SrMgGe (F-43m), on the lattice of CaMgGe by PBEsol -> average distance from each atom to its closest neighbor 2.911 Å, average of the 4 shortest interatomic distances from the Sr site 2.911 Å
hafnium germanate (HfGeO4) (Pc, no. 7), cell parameters taken from HfZrO4 by LDA -> average distance from each atom to its closest neighbor 1.903 Å, average of the 7 shortest interatomic distances from the Ge site 2.123 Å
caesium magnesium bromide (CsMgBr3) (P6_3/mmc, no. 194), cell parameters taken from CsCdBr3 by PBEsol -> average distance from each atom to its closest neighbor 2.909 Å, average of the 6 shortest interatomic distances from the Mg site 2.684 Å
Ge1 Pd1 Pt1 (Pm, no. 6), ε_biax = +1.6% in the (010) plane, all other strains zero by PBE -> average distance from each atom to its closest neighbor 2.561 Å, min. Pt–1NN distance 2.504 Å, longest Pt bond length in the first coordination shell 3.016 Å